First-principles data

Within r²SCAN, ordered Cd0.4Hg0.4Zn0.2S (Cm, No. 8) is found to have a hole mass (harmonic mean over directions) of 0.258 m_e.
A freestanding sheet of chloromagnesite (magnesium dichloride) (1 layer thick) was studied in r2SCAN+D3(BJ), where its hole mass (harmonic mean over directions) equals 0.955 m_e.